Simulation summary

Task: estimate the B3LYP-D4/C-PCM with no outer waters result for [Cd(C$_{3}$H$_{3}$N$_{2}$)(H$_{2}$O)$_{5}$]⁺ dissolved in water (octahedral, singlet, ligand bound by 1 ring N; ligand, in any protonation state: pyrazole).
Answer: bond length from Cd to the ligand's ring N 2.205 Å, shortest bond length from Cd to water 2.341 Å and longest bond length from Cd to water 2.440 Å